HgSiSe3 in P21 by r2SCAN+rVV10 -> computed Kane energy of the transition across the least direct gap 2.31 eV, computed height of the onset of absorption above the band gap 0.18 eV
sodium barium lutetium fluoride (NaBa2LuF8) in #8 by r²SCAN -> formation energy -3.97 eV/atom